DFT results

Compound, Functional, Remark, Band offset VBM(CdSiAs2) − VBM(AgGaS2) [eV], Band offset CBM(CdSiAs2) − CBM(AgGaS2) [eV]
"cadmium silicon arsenide (110) [I-42d]/silver gallium sulfide (110) [I-42d] interface, coincidence cell 2", r2SCAN+rVV10 with HSE06 band edges, this method missed its lab check, 1.13, 0.31